Simulation summary

Compound  Space group  Case  Theory  Remark  Result
Co2Ni2Cu3  Imm2  -0.5% uniaxial strain along [001]  PBEsol+DMFT  -  largest long-lived d-shell local moment in the paramagnetic state 1.311 μ_B; maximum equal-time d-shell moment 1.722 μ_B; quasiparticle mass enhancement 1/Z 3.443
Co$_{4}$PtRh$_{3}$  R3m  at a pressure of 10 GPa  PBEsol+DMFT  -  largest long-lived d-shell local moment in the paramagnetic state 0.930 μ_B; maximum equal-time d-shell moment 1.674 μ_B; quasiparticle mass enhancement 1/Z 2.037
NiLu2S4  Fd-3m  -  PBEsol+DMFT  not the ground state  largest long-lived d-shell local moment in the paramagnetic state 1.056 μ_B; maximum equal-time d-shell moment 1.319 μ_B; quasiparticle mass enhancement 1/Z 2.640
Li$_{2}$RhGa  F$\bar{4}$3m  biaxial ε$_{∥}$ = -1.2%, (001) plane  PBEsol+DMFT  -  largest long-lived d-shell local moment in the paramagnetic state 0.039 μ_B; maximum equal-time d-shell moment 1.085 μ_B; quasiparticle mass enhancement 1/Z 1.054
Cr$_{3}$S$_{4}$  R$\bar{3}$  -  PBEsol+DMFT  -  largest long-lived d-shell local moment in the paramagnetic state 0.374 μ_B; maximum equal-time d-shell moment 2.005 μ_B; quasiparticle mass enhancement 1/Z 1.332
Y$_{2}$CoMnCSi$_{2}$  Cm  uniaxially strained by -3% along [001]  PBEsol+DMFT  -  largest long-lived d-shell local moment in the paramagnetic state 0.214 μ_B; maximum equal-time d-shell moment 1.884 μ_B; quasiparticle mass enhancement 1/Z 1.183
CrNi$_{2}$Te$_{4}$  C2/m  -  PBEsol+DMFT  -  largest long-lived d-shell local moment in the paramagnetic state 2.794 μ_B; maximum equal-time d-shell moment 3.166 μ_B
Mn$_{3}$N  P$\bar{6}$m2  -  PBEsol+DMFT  -  largest long-lived d-shell local moment in the paramagnetic state 0.329 μ_B; maximum equal-time d-shell moment 2.116 μ_B; quasiparticle mass enhancement 1/Z 1.466
SrFeAlSe$_{4}$  P4/nbm  at a pressure of 1 GPa  PBEsol+DMFT  -  largest long-lived d-shell local moment in the paramagnetic state 3.242 μ_B; maximum equal-time d-shell moment 3.347 μ_B
Mn2CoAl3  P4/mmm  -3% biaxial strain in the (001) plane  PBEsol+DMFT  -  largest long-lived d-shell local moment in the paramagnetic state 2.246 μ_B; maximum equal-time d-shell moment 2.752 μ_B
MnRh2Ge4  P4/mmm  -  PBEsol+DMFT  -  largest long-lived d-shell local moment in the paramagnetic state 1.628 μ_B; maximum equal-time d-shell moment 2.422 μ_B; quasiparticle mass enhancement 1/Z 2.352
VCo$_{5}$Al$_{2}$  R$\bar{3}$m  -  PBEsol+DMFT  -  largest long-lived d-shell local moment in the paramagnetic state 1.565 μ_B; maximum equal-time d-shell moment 1.843 μ_B; quasiparticle mass enhancement 1/Z 3.625
MnCo$_{5}$P  P4/mmm  -  PBEsol+DMFT  -  largest long-lived d-shell local moment in the paramagnetic state 1.295 μ_B; maximum equal-time d-shell moment 2.402 μ_B; quasiparticle mass enhancement 1/Z 1.954
Fe5Ge  P4/mmm  -  PBEsol+DMFT  -  largest long-lived d-shell local moment in the paramagnetic state 2.203 μ_B; maximum equal-time d-shell moment 2.557 μ_B
AlB2-type VB2  P6/mmm  -  PBEsol+DMFT  -  largest long-lived d-shell local moment in the paramagnetic state 0.139 μ_B; maximum equal-time d-shell moment 1.762 μ_B; quasiparticle mass enhancement 1/Z 1.189
Mo₂SSeTe₂  P3m1  -  PBEsol+DMFT  -  largest long-lived d-shell local moment in the paramagnetic state 0.092 μ_B; maximum equal-time d-shell moment 1.766 μ_B; quasiparticle mass enhancement 1/Z 1.077
CoMn  P3m1  -  PBEsol+DMFT  -  largest long-lived d-shell local moment in the paramagnetic state 0.576 μ_B; maximum equal-time d-shell moment 2.121 μ_B; quasiparticle mass enhancement 1/Z 1.678
ReFe$_{2}$Si$_{3}$  Cmmm  with the lattice vectors of MnFe$_{2}$Si$_{3}$  PBEsol+DMFT  -  largest long-lived d-shell local moment in the paramagnetic state 0.639 μ_B; maximum equal-time d-shell moment 1.760 μ_B; quasiparticle mass enhancement 1/Z 1.639
V2Si  I4/mmm  -  PBEsol+DMFT  -  largest long-lived d-shell local moment in the paramagnetic state 0.129 μ_B; maximum equal-time d-shell moment 1.852 μ_B; quasiparticle mass enhancement 1/Z 1.248
Mn$_{4}$CoGa  C2/m  -  PBEsol+DMFT  -  largest long-lived d-shell local moment in the paramagnetic state 1.701 μ_B; maximum equal-time d-shell moment 2.555 μ_B; quasiparticle mass enhancement 1/Z 2.982
HfTiPd$_{6}$  P4/mmm  -  PBEsol+DMFT  -  largest long-lived d-shell local moment in the paramagnetic state 0.329 μ_B; maximum equal-time d-shell moment 1.614 μ_B; quasiparticle mass enhancement 1/Z 1.273
ZrIr$_{2}$Co  P4/mmm  -  PBEsol+DMFT  -  largest long-lived d-shell local moment in the paramagnetic state 0.401 μ_B; maximum equal-time d-shell moment 1.513 μ_B; quasiparticle mass enhancement 1/Z 1.359
Ni3Fe  Pmmn  -3% biaxial strain in the (001) plane, other dimensions held  PBEsol+DMFT  -  largest long-lived d-shell local moment in the paramagnetic state 2.243 μ_B; maximum equal-time d-shell moment 2.576 μ_B
ErZrCo$_{2}$  Fm$\bar{3}$m  -  PBEsol+DMFT  -  largest long-lived d-shell local moment in the paramagnetic state 0.395 μ_B; maximum equal-time d-shell moment 1.470 μ_B; quasiparticle mass enhancement 1/Z 1.659